Simulation summary

KCuSe in P63/mmc, neutral Se vacancy, 24-atom cell, from the pure elements
functional: AM05
remark: doubtful: it includes the strain energy of another functional's geometry
formation enthalpy: 4.22 eV

intermetallic Zr2Zn3Al3 in Pmmm, orthorhombic, neutral Zn antisite on the Zr site, periodic cell with 32 atoms
functional: DFT (PBEsol)
density of states N(E) averaged over approximately E_F ± 0.4 eV: 0.342 states/eV per atom

Cr2MnTeO8 in Cmmm, orthorhombic, neutral vacant Cr site, periodic cell with 24 atoms
functional: BLYP
remark: not the ground state
density of states N(E) averaged over approximately E_F ± 0.4 eV: 0.380 states/eV per atom
spin polarisation in the vicinity of the Fermi level: 29.57 %
total spin moment m_s of the cell: 10.81 μB
highest spin magnetic moment among all atomic sites: 2.589 μB

CaPt3Si in I4mm
functional: HSE06 hybrid DFT
density of states N(E) averaged over approximately E_F ± 0.4 eV: 0.225 states/eV per atom

HfZn2GeO6 in R3, rhombohedral
functional: r2SCAN meta-GGA
volume: 10.7 A^3/atom

B5N3As2 in Cm, Si substituting for As (site 1 of 2), 1 in 6
functional: r2SCAN meta-GGA
a: 9.545 Å
b lattice parameter: 2.834 Å
length of lattice vector c: 7.197 Å
average distance from the dopant site to its 4 nearest neighbors: 1.965 Å
lattice volume change on a per-atom basis: -1.351 %

MAX-phase GaCr2N, Ni substituting for Cr, 1 in every 16 substituted
functional: r2SCAN meta-GGA
remark: doubtful
energy of substitution: 0.76 eV

intermetallic Co3GaAl3 in R-3m, rhombohedral
functional: OFR2
density of states N(E) averaged over approximately E_F ± 0.4 eV: 0.469 states/eV per atom
spin polarisation in the vicinity of the Fermi level: 19.53 %
highest spin magnetic moment among all atomic sites: 0.302 μB

intermetallic Ti4CoAg in P4/mmm, tetragonal, (110) facet, d_slab = 8.3 Å
functional: HSE06 hybrid DFT
remark: doubtful: it includes the strain energy of another functional's geometry
surface formation energy: 1.86 J m⁻²

GaIn2Ag3Au3Y3 in Imm2, orthorhombic
functional: DFT (PBEsol)
bulk modulus: 100 GPa

ordered In0.25Al0.75P0.75As0.25 in Pmm2, orthorhombic, neutral vacant P site (site 3 of 3), periodic cell with 64 atoms
functional: r2SCAN meta-GGA
total spin moment m_s of the cell: 1 μB
highest spin magnetic moment among all atomic sites: 0.065 μB

orthorhombic TiCaO3 in Pnma, orthorhombic, (001) facet, d_slab = 10.7 Å
functional: r2SCAN meta-GGA
conduction band minimum below the vacuum level: 3.29 eV

AlB2-type MgB2 in P6/mmm, (10-11) surface, 8.5 Å film
functional: HSEsol
work function φ: 3.45 eV

GaSF, Cd substituting for Ga in a sheet, 1 in every 12 substituted
functional: PET-OMat-S (machine-learned potential)
energy of substitution: 1.51 eV

CaMgIn in P4/nmm, (100) surface, 13.3 Å film
functional: HISS
calculated E_gap: 0.00 eV

Li3AlGa2O6 (lithium aluminum gallium oxide) in Cm, monoclinic, neutral vacant O site (site 3 of 4), periodic cell with 36 atoms
functional: HSE06 hybrid DFT
average outward movement of the atoms coordinating the defect site: -0.024 Å
maximum host-atom displacement: 0.173 Å

intermetallic Ni3Cu4 in C2/m, monoclinic, (100) facet, d_slab = 5.4 Å
functional: DFT (PBEsol)
work function φ: 4.54 eV

V4Cr in R-3m, (10-11) surface, 13.8 Å film
functional: HSEsol
calculated E_gap: 0.00 eV

intermetallic Ag2CuIn4 in C2/m, monoclinic, (110) facet, d_slab = 4.1 Å
functional: r²SCAN+SOC
work function φ: 4.11 eV

Na3Mg2BiO6 (sodium magnesium bismuth oxide) in C2/m, monoclinic, neutral Bi antisite on the Mg site, 36-atom supercell, elemental reference states
functional: HSE06 hybrid DFT
remark: doubtful: it includes the strain energy of another functional's geometry
formation enthalpy: 5.96 eV

Ba2GaSnAs (barium gallium tin arsenide) in P21/m, monoclinic
functional: PET-MAD-S 1.6 (machine-learned potential)
bulk modulus: 29 GPa

Ge5SiC in Imm2, orthorhombic, In substituting for Ge (site 7 of 10), 10% In-doped
functional: r2SCAN meta-GGA
a: 3.720 Å
b lattice parameter: 3.727 Å
length of lattice vector c: 39.11 Å
average distance from the dopant site to its 4 nearest neighbors: 2.632 Å
lattice volume change on a per-atom basis: 3.174 %

ordered InP0.5Sb0.5 in Pm, monoclinic, neutral vacant P site (site 1 of 3), 24-atom supercell, elemental reference states
functional: DFT (PBEsol)
formation enthalpy: 1.83 eV

BaCa3Pd8 in P3m1, Y substituting for Ca (next to 4 Ca and 12 Pd), 1 in 9
functional: DFT (PBEsol)
energy of substitution: -0.43 eV

AuHS in Aem2, orthorhombic, two-dimensional (2D) nanosheet, 1-layer-thick film
functional: HSE06+D3
thickness t measured between outermost atomic centres: 4.013 Å
a: 6.391 Å
b lattice parameter: 6.450 Å

SrBi2O4 (strontium bismuth oxide) in C2/m, monoclinic, Ca substituting for Bi (site 2 of 2), 1 in every 8 substituted
functional: r²SCAN+D3(BJ)
a: 18.82 Å
b lattice parameter: 4.297 Å
length of lattice vector c: 5.960 Å
average distance from the dopant site to its 4 nearest neighbors: 2.277 Å
lattice volume change on a per-atom basis: -4.199 %

BSe in R3m, rhombohedral, two-dimensional (2D) nanosheet, 4 layers thick
functional: rVV10
electron band mass: 0.32 m0

ordered W0.25Mo0.75STe in Pmm2, orthorhombic, neutral vacant Te site (next to 3 Mo), periodic cell with 24 atoms
functional: HSE06 hybrid DFT
calculated largest gap near E_F: 0.323 eV
calculated ε(lowest unoccupied) − ε(highest occupied): 0.323 eV

intermetallic Fe3Sn in P63/mmc, hexagonal, (10-10) facet, d_slab = 9.3 Å
functional: r2SCAN meta-GGA
work function φ: 4.56 eV

Gd2O2Te in I4/mmm, tetragonal, (101) facet, d_slab = 11.2 Å
functional: EV93
net spin moment: 2.80 μ_B/atom

intermetallic Y2InSn2 in P4/mbm, tetragonal, neutral Y antisite on the In site, periodic cell with 30 atoms
functional: HSEsol
density of states N(E) averaged over approximately E_F ± 0.4 eV: 0.492 states/eV per atom

Zr3TaSi2 in Fmm2, neutral Ta vacancy, 36-atom cell, from the pure elements
functional: DFT (PBEsol)
formation enthalpy: 3.86 eV